First-principles data

InGaZnO4 (amorphous), Zn atom (bonded to 4 O at 1.90 to 2.02 Å), quenched sample no. 6, free of defects / r2SCAN (remark: such values missed their lab check; a learned potential made the glass) / quadrupole coupling C_Q of ⁶⁷Zn: 25.5 MHz / field-gradient asymmetry η: 0.31